crystal & case & theory & remark & result \\
\hline
amorphous HfO2 with 6.7 OH/nm² & reaction O-H* + HfCl4 → O-HfCl3* + HCl at a full inhibitor layer of 1,2-ethanedithiol (bound by ethanedithiol + OH* → C2H5S2* + H2O; 3.3 per nm²), 1.19 nm² surface unit cell & rev-vdW-DF2//r2SCAN+rVV10 & not checked against measurements; one patch of a glass that a learned potential made & energy change of reaction from isolated reactants to adsorbed products -0.84 eV \\
TiN(111) terminated by a full O overlayer where the next N plane would sit, with one H per three O & reaction C5H13O2Si* + H2 → C5H14O2Si + H* at a full inhibitor layer of trimethoxy(propyl)silane (bound by Si(nPr)(OMe)3 + H* → SiC5H13O2* + CH4O; 1.8 per nm²), 1.62 nm² surface unit cell & RPBE//r2SCAN+rVV10 & r2SCAN+rVV10 missed its lab check on layers' densities and losses & energy change of reaction from isolated reactants to adsorbed products 0.74 eV; energy of the separated products relative to the separated reactants 0.12 eV; energy cost of desorbing the volatile by-product -0.62 eV \\
SiOCH, modeled as methylated amorphous SiO2 with 2.8 Si-CH3 and 1.4 OH per nm² & reaction C2H3O2* + HCl → AcOH + Cl* at a full inhibitor layer of acetic acid (bound by AcOH + OH* → C2H3O2* + H2O; 0.7 per nm²), 1.45 nm² surface unit cell & HSE06-D3(BJ)//r2SCAN+rVV10 & r2SCAN+rVV10 missed its lab check on layers' densities and losses; one patch of a glass that a learned potential made; the slab may have a lower form & energy change of reaction from isolated reactants to adsorbed products -0.38 eV; energy of the separated products relative to the separated reactants 0.01 eV; energy cost of desorbing the volatile by-product 0.39 eV \\